Computed values

When orthorhombic YPd (Cmcm) (a < c < b) is calculated with PBEsol + Boltzmann transport with electron-phonon scattering (remark: the same calculation in r2SCAN missed its lab check on Hall coefficients for a constant mean free path; so anisotropic that a polycrystal's value can lie far from the mean; the functionals disagree on the Hall coefficient's sign), the normal Hall coefficient at 295 K (low field along a, negative for n-type conduction) is -0.310 ×10⁻¹⁰ m³/C, the normal Hall coefficient at 295 K (low field along b, negative for n-type conduction) is 0.834 ×10⁻¹⁰ m³/C, the ordinary Hall coefficient R_0 in the low-field limit (T = 295 K, H ∥ c, negative for electrons) is -0.249 ×10⁻¹⁰ m³/C, the low-field ordinary Hall constant at 295 K, averaged over field directions (positive if hole-like) is 0.092 ×10⁻¹⁰ m³/C and the phonon-limited μ_H at 295 K (from directional averages) is 0.64 cm²/(V s). We ran HSE06-D3(BJ)//r²SCAN+rVV10 on the etch step (*F)2(*O)3AlF → the surface without it + AlF3(g) (AlF3 leaving; once the site has reacted with 3 HF) on bare α-Al2O3(0001) (1.37 nm² cell) (remark: not checked against measurements; it's only for a move to another site; other bonds change too) and found that its reaction energy to the adsorbed products, before desorption is 1.23 eV. When an added fluorine atom in amorphous Ti42Si8N50 (in one cell, at the highest saddle of the easiest endless path, with nearby atoms Si 1.71, Ti 2.23, Ti 2.40, Ti 2.42 Å away, without zero-point energy) is calculated with RPBE on rescaled r²SCAN geometries (remark: not checked against measurements; a most stable site has a host atom moved to another place, and a lower one may have been missed; for H in metallic glasses such barriers are mostly above the measured ones; a learned potential made the glass), the activation barrier for diffusion is 2.62 eV. When HF on the Si(100)-(2×1):H surface, one H on every dimer atom (not dissociated, surface concentration 0.85E14 cm-2) is calculated with RPA@PBEsol//r²SCAN+rVV10 (remark: not checked against measurements), the energy of adsorption, negative when adsorption is favorable is -0.10 eV. We ran r²SCAN + a Boltzmann size-effect model on CrB-type ZrSi (J ∥ [1-10] on (111), single crystal, Fuchs-Sondheimer-type diffuse surfaces with p = 0) (remark: not checked against measurements; its bulk resistivity comes from a calculation that missed its lab check) and found that its electrical resistivity at T = 295 K for a square cross-section interconnect line with 5 nm width is 55.8 uOhm cm, its electrical resistivity at T = 295 K for a square cross-section interconnect line with 10 nm width is 35.0 uOhm cm and its electrical resistivity at T = 295 K for a square cross-section interconnect line with 20 nm width is 24.4 uOhm cm. We ran r²SCAN+rVV10 on GaEt3 adsorbed on fluorinated monoclinic HfO2(-111), with 18.3 F per nm² (coverage 0.76 per nm², intact) (remark: not checked against measurements; the surface is metastable, as it has a lower form) and found that its energy of adsorption, negative when adsorption is favorable is -0.78 eV. We ran rev-vdW-DF2 on r²SCAN+rVV10 geometries on the reaction Si-H + H2O → Si-OH + H2 of one molecule with one Si-H bond in Si44N62H26 model of a-SiN:H with 20% hydrogen content (at one Si–H bond of length 1.49 Å chosen for a low saddle-point energy, with nearest neighbours 1 H and 3 N for the attacked atom and 1 Si for the leaving atom) (remark: not checked against measurements; the glass is a bond-switching model) and found that its pre-reactive complex energy relative to the separated reactants (free molecule and empty glass) is 0.23 eV. When a vacant cobalt site (Vac_Co) in cubic CoSi2 (Fm-3m) is calculated with RPBE (remark: the same calculation in r2SCAN missed its lab check on diffusion in compounds), the barrier height for migration is 2.31 eV and the activation energy for diffusion (formation + migration), stoichiometric crystal at 300 °C is 3.06 eV. We ran RPBE on r²SCAN geometries on Au at an W site in a-W2N (avg. over sites) (remark: not checked against measurements; a learned potential made the glass; sites were chosen for an easy hop of the host's atom) and found that its binding energy of the solute–V_W pair at neighbouring sites (positive = bound) is 0.17 eV. We ran r²SCAN on r²SCAN+rVV10 geometries on an O atom (bonded to Ru; one of 4 alike) of intact adsorbed RuO4 on a-InGaZnO4 functionalized with OH at 6.9 groups/nm² (surface coverage 0.86 nm⁻²) (remark: one small patch, and a learned potential made the glass; the surface is metastable, as it has a lower form) and found that its spread of the O 1s initial-state shifts across like atoms (highest minus lowest) is 0.15 eV. We ran ωB97M-V//r²SCAN+rVV10 on AlEt3 adsorbed on 4H-SiC(0001), with one OH on each top Si atom (not dissociated, surface concentration 1.02E14 cm-2) (remark: not checked against measurements; an idealized termination; counts from the monomer, though the vapour can be largely dimers) and found that its energy of adsorption, negative when adsorption is favorable is -0.98 eV. We ran RPBE on titanium substituting for tungsten at the (211) twin boundary in C11b WSi2 (A = 0.85 nm² per solute) (remark: not checked against measurements) and found that its energy of the solute at its most stable segregation site minus that on a substitutional site in bulk WSi2 is -0.36 eV.